Computed values

With r2SCAN+rVV10, we obtain for a surface Ge atom (bonded to H, 2 Ge and Si; 1.5 Å below the surface's top heavy atom) of Si0.5Ge0.5(100), with OH on each dimer's Si and H on its Ge, on alternate sides of the row (remark: one random arrangement of the alloy) a bond length Ge-H of 1.54 Å, a shortest bond length Ge-Ge of 2.44 Å, a longest bond length Ge-Ge of 2.45 Å and a bond length Ge-Si of 2.46 Å.